According to N12, Al3InN8Sc4 (R3m) has an effective mass of electrons of 0.36 mₑ.
According to r2SCAN-L, AsBr2Cl4Cs2Na (I4/mmm) has an effective mass of electrons of 0.58 mₑ.
At the r²SCAN level, Y4S2TeSeH4 (C2/m) shows an effective mass of electrons of 0.32 mₑ.
At the HSE level, MgLiAgTiSe4 (I-4) shows an effective mass of electrons of 0.84 mₑ.
According to GGA-PBEsol, CdF3In (Pm-3m) has an effective mass of electrons of 0.56 mₑ.
According to GGA-PBEsol, LiSSeY (Cmm2) has an effective mass of electrons of 0.46 mₑ.
At the r2SCAN+SOC level, Ga4InP5 (R3m) shows an effective mass of electrons of 0.21 mₑ.
According to r2SCAN+rVV10, Mo4SeTe7 (Cm) (remark: doubtful) has an effective mass of electrons of 0.64 mₑ.